When a neutral C interstitial in Y4SiPTe2 in P2/m (32-atom cell) is calculated with MVS, the average DOS within approximately ±0.4 eV of the Fermi level is 0.276 states/eV per atom.
When TiMo4S8Se2 in Cm is calculated with r2SCAN+D3(BJ), the average DOS within approximately ±0.4 eV of the Fermi level is 0.277 states/eV per atom.
When D0a Cu3Al is calculated with hybrid DFT (HSE06), the average DOS within approximately ±0.4 eV of the Fermi level is 0.255 states/eV per atom.
We ran vdW-DF-cx on the neutral Al vacancy (site 1 of 2) in Ti2TaRu6Al3 in P-3m1 (36 atoms/cell) and found that its average DOS within approximately ±0.4 eV of the Fermi level is 0.749 states/eV per atom.
We ran DFT (r2SCAN) on Zr2ZnN in Cmcm and found that its average DOS within approximately ±0.4 eV of the Fermi level is 0.421 states/eV per atom, its G_H is 95.27 GPa, its modulus of elasticity (Hill average) is 235.8 GPa, its ν_H is 0.238, its v_L (polycrystal) is 6.305 km s⁻¹ and its transverse sound velocity v_t of the polycrystalline aggregate is 3.698 km s⁻¹.
When ordered CaPt2Sn0.5Si1.5 in P-4m2 is calculated with MVS, the average DOS within approximately ±0.4 eV of the Fermi level is 0.387 states/eV per atom.
When an Er substitutional on Ti in Ti2InN MAX phase (1-in-16 replacement) is calculated with DFT (r2SCAN), the average DOS within approximately ±0.4 eV of the Fermi level is 0.596 states/eV per atom, the spin polarization ratio near the Fermi energy is -12.99 %, the total spin moment m_s of the cell is 2.527 Bohr magnetons and the largest local spin magnetic moment μ_spin is 2.700 Bohr magnetons.
We ran DFT (PBEsol) on the neutral Mg vacancy in Mg2Sc3Ni3 in P63/mcm (32 atoms/cell) and found that its average DOS within approximately ±0.4 eV of the Fermi level is 0.797 states/eV per atom.